First-principles data

DFT (r2SCAN) gives self-trapped holes (a peroxide at charge +2) in amorphous In-Ga-Zn oxide (In:Ga:Zn = 2:3:1) (within a few Å of an O site at E<sub>V</sub>, initially d(O–Ga) = 1.86 Å, d(O–Zn) = 1.88 Å and d(O–In) = 2.06 Å) (remark: a learned potential made the glass; not checked against measurements, and a related check on crystals missed; a single hole may be bound too weakly; one site in one model; a lower form of another sort isn't counted; the holes would rather be in the valence band) an effective correlation energy U of -0.33 eV. HISS gives interstitial O atom in the vicinity of the a-Al<sub>2</sub>O<sub>3</sub>/a-In<sub>3</sub>GaZn<sub>2</sub>O<sub>8</sub> interface (d = 1.5 Å from interface 2 into a-Al<sub>2</sub>O<sub>3</sub>, bonding: 2 O (q = +2), 2 Al + 1 Ga (q = -2)) (remark: one site in one model; not converged with the cell's size; its depth differs with its charge; the same calculation in HSE06 missed its lab check) a defect effective U parameter centered on charge state +1 of 0.56 eV. hybrid DFT (HSE06) gives interstitial H near the interface of Al2O3 on Si(001) (0.8 Å into the amorphous Al2O3 from interface 2, the lower (001) face of Si against Al2O3, bonded to 1 O at charge +1, bonded to 1 Si at charge -1) (remark: one site in one model; the defect moves or rebonds away from this site; its depth differs with its charge; this method missed its lab check) a defect effective U parameter centered on charge state 0 of -2.13 eV. hybrid DFT (HSE06) gives a Si vacancy near the interface of Si2N2O on Si(001) (9.0 Å into the Si from interface 2, at a site bonded to 4 Si) (remark: one site in one model; a nearby site is lower; a lower state of another sort isn't counted; the defect moves or rebonds away from this site; a broken-symmetry spin state; this method missed its lab check) a defect effective U parameter centered on charge state 0 of 0.52 eV. TASK gives missing O atom near the interface of a GeO<sub>2</sub> film on Ge(111) (a-GeO<sub>2</sub> side, 0.6 Å from interface 1, site with 2 Ge nearest neighbors) (remark: one site in one model; the same calculation in HSE06 missed its lab check) a defect effective U parameter centered on charge state 0 of 2.57 eV and a defect effective U parameter centered on charge state -1 of 0.07 eV. TASK predicts that an O-vacancy defect close to the Al<sub>2</sub>O<sub>3</sub>-on-GaAs(001) interface (GaAs termination: Ga) (5.9 Å into the amorphous Al2O3 from interface 2, the lower cation-terminated (001) face of GaAs against Al2O3, at a site bonded to 3 Al) (remark: one site in one model; includes a wider rearrangement of the stack; a lower structure may be missing; the same calculation in HSE06 missed its lab check) has a defect effective U parameter centered on charge state +1 of -1.82 eV. hybrid DFT (HSE06) gives interstitial germanium near the interface of a HfO<sub>2</sub>/SiO<sub>2</sub> stack on Si<sub>0.75</sub>Ge<sub>0.25</sub>(001) strained to the Si lattice (2.3 Å into the amorphous SiO2 from interface 4, the lower (001) face of Si0.75Ge0.25 against SiO2, bonded to 3 O at charge +2, bonded to 1 H + 1 O + 1 Si at charge 0) (remark: one site in one model; the defect moves or rebonds away from this site; this method missed its lab check) a defect effective U parameter centered on charge state +1 of -0.69 eV. HISS gives interstitial H near the HfSiO<sub>4</sub>/Si(001) interface (0.2 Å into the amorphous HfSiO4 from interface 1, the upper (001) face of Si against HfSiO4, bonded to 1 Hf + 1 Si at charge +1, bonded to 1 Si at charge -1) (remark: one site in one model; includes a wider rearrangement of the stack; its rebonding leaves an atom further out short of a bond; not converged with the cell's size; the same calculation in HSE06 missed its lab check) a defect effective U parameter centered on charge state 0 of -1.71 eV. DFT (r2SCAN) gives interstitial O near the Si<sub>4</sub>O<sub>5</sub>N<sub>2</sub>/Si(001) interface (0.1 Å deep in the amorphous Si<sub>4</sub>O<sub>5</sub>N<sub>2</sub> measured from interface #1, number of Si bonds 2 for charge 0 e and 2 for charge -2 e) (remark: one site in one model; its rebonding leaves an atom further out short of a bond; the same calculation in HSE06 missed its lab check) a defect effective U parameter centered on charge state -1 of -3.00 eV. DFT (r2SCAN) gives interstitial-type Si defect near the boundary of a SiO<sub>2</sub> layer on Si<sub>3</sub>N<sub>4</sub> (6.6 Å from interface 2 on the amorphous Si<sub>3</sub>N<sub>4</sub> side, 4 N neighbours at q = +4, 1 H, 2 N and 1 Si neighbours at q = -2) (remark: one site in one model; includes a wider rearrangement of the stack; the defect moves or rebonds away from this site; not converged with the cell's size; its depth differs with its charge; the same calculation in HSE06 missed its lab check) a defect effective U parameter centered on charge state -1 of -0.37 eV. TASK predicts that a near-interfacial V_Si center in a Si<sub>3</sub>N<sub>4</sub>-on-Si(001) stack (Si side of interface 1, 2.5 Å in, site bound to 4 Si) (remark: one site in one model; includes a wider rearrangement of the stack; the carrier is trapped on other atoms nearby; its rebonding leaves an atom further out short of a bond; not converged with the cell's size; the same calculation in HSE06 missed its lab check) has a defect effective U parameter centered on charge state 0 of 0.31 eV and a defect effective U parameter centered on charge state -1 of 0.38 eV. hybrid DFT (HSE06) gives Si on C's site near the interface of nitrided SiO2 on the polar faces of 4H-SiC (3.1 Å into the 4H-SiC from interface 2, the C face, (000-1), of 4H-SiC against nitrided SiO2, at a site bonded to 4 Si) (remark: one site in one model; not converged with the cell's size; this method missed its lab check) a defect effective U parameter centered on charge state 0 of 2.62 eV. HISS gives an O vacancy in the near-interface region of amorphous HfO<sub>2</sub> on a single WSe<sub>2</sub> layer (a-HfO<sub>2</sub> side, 5.2 Å from interface 1, site with 4 Hf nearest neighbors) (remark: one site in one model; a nearby site is lower; a lower state of another sort isn't counted; a lower structure may be missing; the same calculation in HSE06 missed its lab check) a defect effective U parameter centered on charge state +1 of -0.14 eV. HISS predicts that an O vacancy near the o-HfO<sub>2</sub>(100)/a-SiO<sub>2</sub> interface (a-SiO<sub>2</sub> side, 5.7 Å from interface 1, site with 2 Si nearest neighbors) (remark: one site in one model; includes a wider rearrangement of the stack; not converged with the cell's size; the same calculation in HSE06 missed its lab check) has a defect effective U parameter centered on charge state 0 of 3.97 eV and a defect effective U parameter centered on charge state -1 of -0.61 eV. hybrid DFT (HSE06) gives an In vacancy near the interface of Al2O3 on As-terminated In0.5Ga0.5As(001) (8.4 Å into the In0.5Ga0.5As from interface 2, the lower As-terminated (001) face of In0.5Ga0.5As against Al2O3, at a site bonded to 4 As) (remark: one site in one model; the defect moves or rebonds away from this site; a broken-symmetry spin state; this method missed its lab check) a defect effective U parameter centered on charge state -1 of 0.16 eV. TASK gives interstitial H near the interface of amorphous Al2O3 on ZnO(11-20) (within amorphous Al<sub>2</sub>O<sub>3</sub>, 2.7 Å off interface 1, attached to 1 O in charge state q = +1, to 2 Al in charge state q = -1) (remark: one site in one model; not converged with the cell's size; the same calculation in HSE06 missed its lab check) a defect effective U parameter centered on charge state 0 of -5.03 eV. hybrid DFT (HSE06) gives an Al vacancy near the interface of Si<sub>3</sub>N<sub>4</sub> on the polar faces of Al<sub>0.25</sub>Ga<sub>0.75</sub>N (in Al<sub>0.25</sub>Ga<sub>0.75</sub>N, 1.4 Å from interface 2 (Al<sub>0.25</sub>Ga<sub>0.75</sub>N (000-1), N face, against Si<sub>3</sub>N<sub>4</sub>), 4 N neighbours) (remark: one site in one model; includes a wider rearrangement of the stack; not converged with the cell's size; a broken-symmetry spin state; this method missed its lab check) a defect effective U parameter centered on charge state -1 of 0.18 eV. TASK gives interstitial C near the interface of Al2O3 on 4H-SiC(0001) (2.8 Å into the amorphous Al2O3 from interface 1, the Si face, (0001), of 4H-SiC against Al2O3, bonded to 1 Al + 2 O at charge +2, bonded to 2 Al + 1 H + 1 O at charge -2) (remark: one site in one model; its rebonding leaves an atom further out short of a bond; the defect moves or rebonds away from this site; the same calculation in HSE06 missed its lab check) a defect effective U parameter centered on charge state 0 of 1.02 eV and a defect effective U parameter centered on charge state -1 of 0.86 eV. DFT (r2SCAN) gives interstitial H atom in the vicinity of the a-Y<sub>2</sub>O<sub>3</sub>/a-SiO<sub>2</sub> interface (within amorphous SiO<sub>2</sub>, 1.3 Å off interface 1, attached to 1 O in charge state q = +1, to 1 Si in charge state q = -1) (remark: one site in one model; includes a wider rearrangement of the stack; not converged with the cell's size; the same calculation in HSE06 missed its lab check) a defect effective U parameter centered on charge state 0 of -4.56 eV. TASK predicts that interstitial In atom in the vicinity of the a-Al<sub>2</sub>O<sub>3</sub>/a-InGa<sub>3</sub>Zn<sub>2</sub>O<sub>8</sub> interface (4.9 Å deep in the amorphous Al<sub>2</sub>O<sub>3</sub> measured from interface #2, number of O bonds 5 for charge +3 e and 2 for charge +1 e) (remark: one site in one model; includes a wider rearrangement of the stack; the defect moves or rebonds away from this site; the same calculation in HSE06 missed its lab check) has a defect effective U parameter centered on charge state +2 of 0.20 eV. hybrid DFT (HSE06) predicts that Al<sub>2</sub>O<sub>3</sub>/Al<sub>0.25</sub>Ga<sub>0.75</sub>N(0001) with N_O near the interface (2.9 Å into amorphous Al<sub>2</sub>O<sub>3</sub> from interface 2 (N face, (000-1), of Al<sub>0.25</sub>Ga<sub>0.75</sub>N), site bonded to 3 Al) (remark: one site in one model; not converged with the cell's size; its depth differs with its charge; this method missed its lab check) has a defect effective U parameter centered on charge state +1 of -1.46 eV. hybrid DFT (HSE06) predicts that interstitial H near the SiO<sub>2</sub>/Si(111) interface (0.1 Å deep in the amorphous SiO<sub>2</sub> measured from interface #1, number of Si bonds 2 for charge +1 e and 1 for charge -1 e) (remark: one site in one model; its rebonding leaves an atom further out short of a bond; this method missed its lab check) has a defect effective U parameter centered on charge state 0 of -0.20 eV. DFT (r2SCAN) predicts that O_i defect in amorphous In-Ga oxide, cation ratio In:Ga = 1:2 (site hosting a peroxide anion at net defect charge 0, cation–O distances 1.95 Å (Ga) and 2.18 Å (In) for one atom, 2.14 and 2.15 Å (both In) for the other) (remark: a learned potential made the glass; not checked against measurements, and a related check on crystals missed; a single hole may be bound too weakly; one site in one model; includes a lasting rearrangement of the glass) has an effective correlation energy U of -1.06 eV. TASK gives interstitial H near the SiO<sub>2</sub>/Si<sub>0.75</sub>Ge<sub>0.25</sub>(001) interface, with the Si<sub>0.75</sub>Ge<sub>0.25</sub> strained to Si (0.6 Å deep in the amorphous SiO<sub>2</sub> measured from interface #1, number of Si bonds 1 for charge +1 e and 1 for charge -1 e) (remark: one site in one model; includes a wider rearrangement of the stack; its rebonding leaves an atom further out short of a bond; the same calculation in HSE06 missed its lab check) a defect effective U parameter centered on charge state 0 of 0.61 eV. HISS predicts that interstitial O atom in the vicinity of the a-Al<sub>2</sub>O<sub>3</sub>/a-SiO<sub>2</sub> interface (2.0 Å deep in the amorphous Al<sub>2</sub>O<sub>3</sub> measured from interface #1, number of Al bonds 3 for charge +2 e and 4 for charge -2 e) (remark: one site in one model; includes a wider rearrangement of the stack; the defect moves or rebonds away from this site; not converged with the cell's size; an unsure charge correction; the same calculation in HSE06 missed its lab check) has a defect effective U parameter centered on charge state -1 of -1.14 eV. TASK gives a near-interfacial V_Si center in a HfO<sub>2</sub>-on-Si(001) stack (4.6 Å into the Si from interface 2, the lower (001) face of Si against HfO2, at a site bonded to 4 Si) (remark: one site in one model; the same calculation in HSE06 missed its lab check) a defect effective U parameter centered on charge state +1 of -0.24 eV. HISS gives an Al vacancy near the interface of pseudomorphic Al0.25Ga0.75N on GaN(0001) (6.1 Å into the Al0.25Ga0.75N from interface 2, the N face, (000-1), of GaN against Al0.25Ga0.75N, at a site bonded to 4 N) (remark: one site in one model; the defect moves or rebonds away from this site; a broken-symmetry spin state; the same calculation in HSE06 missed its lab check) a defect effective U parameter centered on charge state +2 of -1.24 eV and a defect effective U parameter centered on charge state +1 of 1.06 eV. HISS gives interstitial O atom in the vicinity of the a-Al<sub>2</sub>O<sub>3</sub>/a-InGaZn<sub>4</sub>O<sub>7</sub> interface (4.4 Å deep in the amorphous Al<sub>2</sub>O<sub>3</sub> measured from interface #1, number of Al bonds 3 for charge +2 e and 4 for charge -2 e) (remark: one site in one model; the defect moves or rebonds away from this site; the same calculation in HSE06 missed its lab check) a defect effective U parameter centered on charge state -1 of -1.89 eV. hybrid DFT (HSE06) predicts that N_O near the a-HfO<sub>2</sub>/a-InGaZn<sub>4</sub>O<sub>7</sub> interface (a-HfO<sub>2</sub> side, 1.7 Å from interface 2, site with 3 Hf nearest neighbors) (remark: one site in one model; includes a wider rearrangement of the stack; this method missed its lab check) has a defect effective U parameter centered on charge state 0 of -0.76 eV. HISS predicts that V_As near the interface of coherently strained Al<sub>0.25</sub>Ga<sub>0.75</sub>As on GaAs(001) (6.4 Å inside the GaAs layer from interface no. 1, 4-fold Ga coordination) (remark: one site in one model; the defect moves or rebonds away from this site; not converged with the cell's size; the same calculation in HSE06 missed its lab check) has a defect effective U parameter centered on charge state -1 of 0.34 eV and a defect effective U parameter centered on charge state -2 of -0.45 eV. DFT (r2SCAN) predicts that interstitial H near the interface of SiO2 on relaxed Si0.25Ge0.75(001) (8.6 Å into the Si0.25Ge0.75 from interface 1, bonded to 1 Ge + 1 Si at charge +1, bonded to 1 Si at charge -1) (remark: one site in one model; the same calculation in HSE06 missed its lab check) has a defect effective U parameter centered on charge state 0 of -0.44 eV. TASK predicts that N on O's site near the interface of SiO2 on the polar faces of GaN (2.0 Å into the amorphous SiO2 from interface 2, the N face, (000-1), of GaN against SiO2, at a site bonded to 1 Ga + 1 Si) (remark: one site in one model; the same calculation in HSE06 missed its lab check) has a defect effective U parameter centered on charge state +1 of 0.50 eV and a defect effective U parameter centered on charge state 0 of 0.93 eV.